rutile tin dioxide, substitutional Si on the Sn site, charge 0, D2h symmetry, local vibrational mode: the 2nd highest of 3, mostly of atoms other than the defect's Si, in a phonon gap / PBEsol at r2SCAN's lattice (remark: its lab check passed, but had no case like this; may lie within the host's longitudinal optical band) / harmonic wavenumber: 402 cm-1
beta-gallium oxide, substitutional Zn on the Ga site next to substitutional Fe on the Ga site, charge 0, spin 2, on the Ga site with 4 O at a mean 1.84 Å and the Ga site with 6 O at a mean 2.00 Å, about C1 symmetry, nucleus: O with 3 Ga at 1.86 to 2.06 Å and 1 Fe at 2.13 Å, 2.13 Å from the atom with the most spin / HSE06 / isotropic ¹⁷O hyperfine coupling a: -10.7 MHz / axial ¹⁷O hyperfine coupling b (A∥ = a + 2b): -3.00 MHz / quadrupole coupling eQVzz/h of ¹⁷O: -2.20 MHz / field-gradient asymmetry η: 0.03 / net spin on the atom (in its Voronoi cell): 0.060 electrons / net s spin on the atom (in its PAW sphere): 0.005 electrons